First-principles data

Ag(100)|MnO|MnO|MnO at −0.5% strain | VASP (PBE+U) | Φ: 4.51 eV | E_order: -11.3 meV | interface separation work (W_sep): 1.39 J/m^2
molybdenum (100) covered by CaO and then MnO at a strain of −0.5% | Our DFT code (r2SCAN) | Φ: 3.05 eV | E_order: 29.2 meV | film stress: -5.59 N/m | interface separation work (W_sep): 1.87 J/m^2
+0.5%-strained Os/Co2/Ag1 heterostructure | Quantum ESPRESSO (ultrasoft) | Φ: 4.56 eV
Mo(100)/CaO/MnO/MgO heterostructure at −1% strain | PBE+U | Φ: 2.45 eV | E_order: 37.0 meV | film stress: -6.87 N/m | interface separation work (W_sep): 1.58 J/m^2
platinum with successive overlayers of Co3, Pd1 and Ag2 (strain −0.5%) | Quantum ESPRESSO (ultrasoft) | Φ: 4.77 eV | W_sep of the cap: 4.16 J/m^2
Ag(100)|ZnO|MgO|NiO at +0.7% strain | VASP (PBE+U) | Φ: 3.97 eV | E_order: 44.9 meV | interface separation work (W_sep): 0.349 J/m^2
rhodium with successive overlayers of Co3, Cu1 and Ag1 (strain +0.5%) | spin-polarised PBEsol | Φ: 4.62 eV | W_sep of the cap: 3.80 J/m^2
Ag(100)|NiO|MgO|NiO at −2% strain | Our DFT code (r2SCAN) | Φ: 3.91 eV | E_order: 165 meV | interface separation work (W_sep): 0.983 J/m^2
Pd(100)|NiO|MgO at −0.3% strain | Our DFT code (r2SCAN) | Φ: 3.16 eV | E_order: 49.7 meV | interface separation work (W_sep): 1.32 J/m^2
Os/Co3/Cu2 | Quantum ESPRESSO (ultrasoft) | Φ: 4.62 eV | W_sep of the cap: 3.74 J/m^2
Ag(100)|NiO|NiO at −0.7% strain | PBE+U | Φ: 3.62 eV | E_order: 59.6 meV | film stress: -2.08 N/m | interface separation work (W_sep): 0.425 J/m^2
Au(100)|NiO|MgO at −1% strain | Our DFT code (PBE) | Φ: 3.46 eV | E_order: 147 meV | film stress: 0.660 N/m | interface separation work (W_sep): 0.560 J/m^2